First-principles data

r2SCAN gives Ar interstitial migration in Ni2Si (Pnma) (at the rate-limiting saddle point for three-dimensional migration, Ar adjacent to 4 Ni and 2 Si, host Si shifted off the lattice sites, while at equilibrium Ar replaces one Si and pushes it out) a closest Ar-Ni contact of 2.19 Å, a closest Ar-Si contact of 2.43 Å and an Ar offset from the closest perfect-lattice Si position (a vacancy) of 1.50 Å.